First-principles data

When a two-dimensional crystal of trigonal PtS2 [P-3m1] (2-layer) is calculated with PBE, the valence band maximum below the vacuum level is 5.51 eV.
When a neutral Mo-on-Se antisite (site 1 of 2) in Mo2SSe2Te [P3m1] (24-atom cell, from the pure elements) is calculated with rev-vdW-DF2, the E_f is 4.56 eV.
We ran PBEsol+D3 on Cd3ZnSe4 [P-43m] and found that its formation energy is -0.56 eV per atom.
When monoclinic NbCr3C4 [C2/m] is calculated with PBE, the a-axis lattice constant is 9.754 Å, the cell parameter along the b axis is 3.018 Å, the unit-cell edge length c is 5.210 Å, the mass per unit volume is 6.539 g/cc, the average nearest-neighbor distance ⟨d_NN⟩ is 2.004 Å and the interaxial angle β in the conventional cell is 100.5 deg.
We ran r2SCAN on the (100) surface of ScTaO4 [I-4m2] (5.9 Å film) and found that its computed electronic band gap is 2.63 eV.
When a (010) slab of orthorhombic ScAlN2 [Pna21] (3.4 Å thick film) is calculated with r2SCAN+rVV10, the valence band maximum below the vacuum level is 4.48 eV.
When Hf5ZrTiN7 [R3m] is calculated with PBE, the a-axis lattice constant is 3.196 Å and the unit-cell edge length c is 54.69 Å.
When a (001) slab of tetragonal SnF2 (12.4 Å thick film) is calculated with PBEsol, the surface energy γ is 0.15 J/m^2.
We ran PBE0@PBE on the (11-20) surface of α-GeTe [R3m] (8.3 Å film) and found that its computed electronic band gap is 1.47 eV. Experimentally, bulk GeTe (R3m) has an optical gap of 0.5 eV.
When monoclinic Sn3SiO8 [C2] is calculated with PBE (remark: doubtful: it includes the strain energy of another functional's geometry), the formation energy is -1.74 eV per atom.
When cubic MgRbF3 is calculated with PBE+D3, the computed electronic band gap is 6.85 eV.
When the (010) surface of WRuO4 [Cmmm] (3.4 Å film) is calculated with PBEsol, the average nearest-neighbor distance ⟨d_NN⟩ is 1.937 Å, the slab thickness between the outermost nuclei is 2.600 Å and the minimum distance between any two atoms is 1.904 Å.
We ran PBE on a neutral Li_i center in orthorhombic Sc3InN4 [Pmmm] (32-atom supercell, referenced to the pure elements) and found that its E_f is 2.47 eV.
We ran PBEsol on a two-dimensional crystal of Hf4TeS7 and found that its electron effective mass m* is 0.32 m0.
We ran PBEsol on a (001) slab of orthorhombic CrGeTe2 [Pnnm] (4.0 Å thick film) and found that its surface energy γ is 0.33 J/m^2.
When a neutral v_Ti center (site 3 of 3) in orthorhombic TaTi3Si4 [Pmmm] (32 atoms per supercell) is calculated with LDA (VWN), the N(E) within ~0.4 eV of E_F is 0.608 states/eV per atom.